r2SCAN meta-GGA predicts that an In atom (bonded to 5 O; 3.28 Å from the defect) at an O vacancy holding two H (charge 0; as two H on metals; the missing O was bonded to 3 In and 1 Ga; nearest metals Ga at 1.9 Å, In at 2.3 Å, In at 2.4 Å, In at 2.8 Å and In at 3.6 Å) in amorphous InGaZnO4 of low density (5.53 g/cm³) (remark: not checked against measurements; a learned potential made the glass; includes a lasting rearrangement of the glass; with the core hole its sign may differ) has an initial-state In 1s binding-energy shift (relative to its element's mean in the defect-free film) of 0.32 eV and an initial-state In 1s binding-energy shift (relative to the same atom without the defect) of 0.05 eV. r2SCAN meta-GGA predicts that an In atom (bonded to 6 O; 2.51 Å from the defect) at interstitial H (charge -1; as a hydroxyl; nearest metals In at 2.4 Å, In at 2.5 Å, In at 2.6 Å, In at 2.8 Å and In at 3.1 Å) in In₂O₃ in the amorphous phase (remark: not checked against measurements; a learned potential made the glass; the structure isn't a minimum in HSE06; metals trap two of the electrons, and in HSE06 such forms are almost never as stable as charge +1; includes a lasting rearrangement of the glass; without the cell's charged background, about 0.2 eV higher per unit of positive charge; with the core hole its sign may differ) has an initial-state In 1s binding-energy shift (relative to its element's mean in the defect-free film) of 0.36 eV and an initial-state In 1s binding-energy shift (relative to the same atom without the defect) of 0.15 eV. r2SCAN meta-GGA predicts that an In atom (bonded to 5 O; 2.86 Å from the defect) at an O vacancy (charge 0; the missing O was bonded to 2 In and 2 Ga; nearest metals In at 1.9 Å, Ga at 2.2 Å, In at 2.3 Å, Ga at 2.4 Å and In at 2.9 Å) in amorphous oxide with a metal composition of In:Ga:Zn = 3:2:1 (remark: not checked against measurements; a learned potential made the glass; with the core hole its sign may differ) has an initial-state In 1s binding-energy shift (relative to its element's mean in the defect-free film) of 0.25 eV and an initial-state In 1s binding-energy shift (relative to the same atom without the defect) of -0.05 eV. r2SCAN meta-GGA gives an In atom (bonded to 5 O; to 6 O without the defect; 2.14 Å from the defect) at an O vacancy (charge 0; the missing O was bonded to 3 In and 1 Zn; nearest metals Zn at 1.8 Å, In at 1.9 Å, In at 2.1 Å, In at 2.2 Å and In at 3.6 Å) in amorphous oxide with a metal composition of In:Ga:Zn = 2:1:1 (remark: not checked against measurements; a learned potential made the glass; includes a lasting rearrangement of the glass; with the core hole its sign may differ) an initial-state In 1s binding-energy shift (relative to its element's mean in the defect-free film) of 0.51 eV and an initial-state In 1s binding-energy shift (relative to the same atom without the defect) of 0.36 eV.